Within rev-vdW-DF2, the band of the rock of CH3 bonded to Si (the higher in wavenumber of 2 such; 2 modes per cell) at the reacting site after the step O-H* + O-SiMe2(NMe2)* → (O)2SiMe2* + HNMe2 (earlier: SiMe2(NMe2)2 binds at O-H and loses NMe2 as HNMe2) on InGaZnO4 (amorphous, surface OH: 6.9 nm⁻²) (simulation cell of 1.2 nm²) (remark: not checked against measurements; one small patch, and a learned potential made the glass; the product may have lower forms) is found to have an infrared intensity I⊥ (per cell, field perpendicular to the surface plane) of 0.5 km/mol.

Within DFT-PBEsol, the band of the wag of CH2 bonded to C and N (mixed with the umbrella of CH3 bonded to C; twist of CH2 bonded to C and N; one mode per cell) at the reacting site after the step O-H* + (O)2Hf(NEtMe)2* → (O)3Hf(NEtMe)* + HNEtMe (earlier: Hf(NEtMe)4 binds at O-H and loses NEtMe as HNEtMe, then the grafted group loses NEtMe as HNEtMe to another O-H) on SiO2 (amorphous, surface OH: 4.1 nm⁻²) (simulation cell of 1.5 nm²) (remark: not checked against measurements; one small patch, and a learned potential made the glass; the product may have lower forms) is found to have an infrared intensity I⊥ (per cell, field perpendicular to the surface plane) of 7.7 km/mol.

Within DFT-PBEsol, the band of the skeletal bend at N bonded to two C and Ge (mixed with the motion of the slab's own bonds; skeletal bend at Ge bonded to three Ge and N; the lower in wavenumber of 2 such; one mode per cell) at the reacting site after the step Ge-H* + Hf(NEtMe)4 → Ge-NEtMe* + HfH(NEtMe)3 on H/Ge(100)-(2×1) at 1 ML coverage (one H on each dimerized Ge) (simulation cell of 1.3 nm²) (remark: not checked against measurements; the product may have lower forms; rough, from few k-points) is found to have a total in-plane IR intensity per cell (both components added) of 42 km/mol.

The band of the scissor of NH2 bonded to Hf and Si (3 modes per cell) at the reacting site before the step N-H* + N-HfCl3* → (N)2HfCl2* + HCl (earlier: HfCl4 binds at N-H and loses Cl as HCl) on β-Si3N4(0001) with 6.0 NH2 and 6.0 NH per nm² (1.5 nm² cell) was studied in r²SCAN+rVV10 (remark: not checked against measurements), where its infrared intensity I⊥ (per cell, field perpendicular to the surface plane) equals 29 km/mol.

The band of the bend of OH bonded to two Hf and Mo (the lower in wavenumber of 2 such; one mode per cell) at the reacting site before the step O-H* + O-MoO2Cl* → (O)2MoO2* + HCl (earlier: MoO2Cl2 binds at O-H and loses Cl as HCl) on hydroxylated m-HfO2(001) (7.6 μ-OH per nm²) (simulation cell of 1.1 nm²) was studied in DFT-PBEsol (remark: not checked against measurements; less sure, as it couples to atoms that were held), where its infrared intensity I⊥ (per cell, field perpendicular to the surface plane) equals 16 km/mol.

Within DFT-PBEsol, the band of the antisymmetric Al-O stretch of O bonded to three Al and Hf (mixed with the symmetric Hf-O stretch of O bonded to three Al and Hf; Al-O stretch of O bonded to three Al and Hf; the higher in wavenumber of 2 such; one mode per cell) at the reacting site before the step HfCl3* → HfCl2* + Cl* (earlier: HfCl4 dissociates at its bond to Cl) on pristine α-Al2O3(0001) (simulation cell of 1.4 nm²) (remark: not checked against measurements; other bonds also changed, which the equation doesn't show; rough, from few k-points) is found to have a total in-plane IR intensity per cell (both components added) of 120 km/mol.

The band of the bend of CH bonded to two C and Ru (mixed with the C-C stretch of CH bonded to two C and Ru; the highest in wavenumber of 7 such; 3 modes per cell) at the reacting site after the step RuCp2 → C10H9Ru* + H* (RuCp2 dissociates at a C-H bond of a ring) on Ir(111) surface with a (2×2) overlayer of O in fcc hollows at 0.25 ML coverage (simulation cell of 1.0 nm²) was studied in r²SCAN+rVV10 (remark: not checked against measurements; the product may have lower forms), where its infrared intensity I⊥ (per cell, field perpendicular to the surface plane) equals 2.5 km/mol.

The band of the C-C stretch of CH bonded to two C and Mo (mixed with the bend of CH bonded to two C and Mo; the highest in wavenumber of 3 such; one mode per cell) at the reacting site after the step C5H5* → C5H4* + H* (earlier: Cp is adsorbed alone) on pristine Mo(110) slab (simulation cell of 1.1 nm²) was studied in rev-vdW-DF2 (remark: not checked against measurements; the product may have lower forms), where its infrared intensity I⊥ (per cell, field perpendicular to the surface plane) equals 0.0 km/mol.